Q: What does DFT-PBEsol give for the point defect v_Hf^× (next to 2 Hf and 7 Ir) in CuHf4Ir3 in #25 (32-atom supercell)?
A: The density of electronic states g(E) within roughly 0.4 eV on either side of the Fermi level is 0.614 states/eV per atom.

Q: What does PET-OMat-S (machine-learned potential) give for BInP2 in #156?
A: The softest optical mode frequency at q = 0 (negative if unstable) is 75.48 cm⁻¹.

Task: estimate the DFT-HSE06 result for TiSnSb in Fddd.
Answer: calculated band gap E_g 0.00 eV

Task: estimate the DFT-r2SCAN result for FeInRh2(110) surface in #225 (d_slab = 6.5 Å).
Answer: density of electronic states g(E) within roughly 0.2 eV on either side of the Fermi level 0.567 states/eV per atom, spin polarization near the Fermi level -50.36 % and maximum site-projected spin moment 3.521 Bohr magnetons

Q: What does DFT-HSE06 give for a neutral Ga interstitial in Ga8AsSb7 in Amm2 (32-atom cell)?
A: The calculated maximum gap around the Fermi energy is 0.619 eV and the calculated E_gap (HOMO-LUMO) is 0.000 eV.

Task: estimate the HSE12s result for a (10-10) film of In2Rh (t ≈ 13 Å, outermost In atoms replaced with Ga).
Answer: WF 4.38 eV

Task: estimate the DFT-PBEsol result for the point defect Tl_Rb (site 2 of 2) in CsI5Rb4 in #166 (on 1 of 12 sublattice sites).
Answer: ΔE_sub 1.86 eV

Q: What does DFT-r2SCAN give for C2NbTa in #164?
A: The density of electronic states g(E) within roughly 0.4 eV on either side of the Fermi level is 0.407 states/eV per atom.